DFT results

compound & symmetry & functional & remark & CBM effective mass [mₑ] \\
\hline
Pb2P2Te5 & P-3m1 & r²SCAN+rVV10 & - & 0.13 \\
B1 Ga2 P3 & I$\bar{4}$m2, No. 119 & PBEsol & - & 0.33 \\
Al1 B1 In1 P3 & Pmn2$_1$, No. 31 & r²SCAN & - & 0.37 \\
Al3 N1 P2 & P6$_3$mc, No. 186 & rMGGAC & - & 0.24 \\
Sr2CdTeO6 & Fm-3m & mBEEF & - & 0.27 \\
As2 Cs2 Na3 Rb1 & R$\bar{3}$m, No. 166 & N12-SX & - & 0.14 \\
Ge1 O6 Sn1 Zn2 & R3, No. 146 & rev-vdW-DF2 & - & 0.22 \\
Bi1 O1 Se1 & I4/mmm, No. 139 & EV93 & doubtful & 0.30 \\